Simulation summary

| compound | symmetry | theory | result |
|---|---|---|---|
| Hf3AlN | Pm-3m | PBE | average volume per atom 17 Å^3/atom |
| Mo(OH)3 | P-6 | r²SCAN+rVV10 | largest atom-resolved magnetic moment 1.47 μB; magnetization 0.00 T |